Computed values

compound	symmetry	case	functional	remark	result
cubic rhodium aluminide (RhAl)	Pm-3m	He at a vacancy trap on the Rh sublattice, He next to 8 Al and 6 Rh	r2SCAN+rVV10 on rescaled r2SCAN geometries	not checked against measurements	binding energy of interstitial He to the vacancy (positive if they attract, without zero-point energy) 4.04 eV; binding energy of interstitial He to the vacancy (positive if they attract, with zero-point energy from r2SCAN) 4.07 eV
hexagonal tungsten monocarbide (WC)	P-6m2	He at a vacancy trap on the W sublattice, He next to 6 C and 8 W	PBEsol on rescaled r2SCAN geometries	not checked against measurements	binding energy of interstitial He to the vacancy (positive if they attract, without zero-point energy) 3.98 eV; binding energy of interstitial He to the vacancy (positive if they attract, with zero-point energy from r2SCAN) 4.01 eV
orthorhombic zirconium disilicide (ZrSi2)	Cmcm	He at a vacancy trap on the Zr sublattice, He next to 10 Si	r²SCAN	not checked against measurements	binding energy of interstitial He to the vacancy (positive if they attract, without zero-point energy) 2.32 eV; binding energy of interstitial He to the vacancy (positive if they attract, with zero-point energy) 2.36 eV
tetragonal ruthenia (RuO2)	P42/mnm	He at a vacancy trap on the Ru sublattice, He next to 6 O	r2SCAN+rVV10 on rescaled r2SCAN geometries	not checked against measurements; run without spin, though r2SCAN would give the crystal moments	binding energy of interstitial He to the vacancy (positive if they attract, without zero-point energy) 1.51 eV; binding energy of interstitial He to the vacancy (positive if they attract, with zero-point energy from r2SCAN) 1.54 eV
tetragonal elemental tantalum (Ta)	P42/mnm	vacancy-trapped helium, the lowest of the inequivalent Ta sites, He next to 2 Ta	RPBE on rescaled r2SCAN geometries	not checked against measurements	binding energy of interstitial He to the vacancy (positive if they attract, without zero-point energy) 1.54 eV; binding energy of interstitial He to the vacancy (positive if they attract, with zero-point energy from r2SCAN) 1.55 eV
Ni2Al3	P-3m1	He trapped at a vacancy of Ni, He next to 8 Al and 5 Ni	RPBE on rescaled r2SCAN geometries	not checked against measurements; a site further from the vacancy may bind it more	binding energy of interstitial He to the vacancy (positive if they attract, without zero-point energy) 0.00 eV; binding energy of interstitial He to the vacancy (positive if they attract, with zero-point energy from r2SCAN) 0.00 eV
TaC	Fm-3m	He trapped at a vacancy of C, He next to 3 Ta and 3 C	PBEsol on rescaled r2SCAN geometries	not checked against measurements	binding energy of interstitial He to the vacancy (positive if they attract, without zero-point energy) 2.12 eV; binding energy of interstitial He to the vacancy (positive if they attract, with zero-point energy from r2SCAN) 2.18 eV
OsAl	Pm-3m	He trapped at a vacancy of Os, He next to 8 Al and 6 Os	r2SCAN+rVV10 on rescaled r2SCAN geometries	not checked against measurements	binding energy of interstitial He to the vacancy (positive if they attract, without zero-point energy) 3.46 eV; binding energy of interstitial He to the vacancy (positive if they attract, with zero-point energy from r2SCAN) 3.47 eV